Simulation summary

Task: estimate the r²SCAN result for an interstitial metal atom, Ag, in a-SiN:H with hydrogen concentration of 20 at.% (charge +1, mean over cells' lowest sites) (remark: this method missed its lab check; the glass is a bond-switching model; the guest binds to a flaw of the glass in some cells).
Answer: minimum interatomic distance to Ag 2.07 Å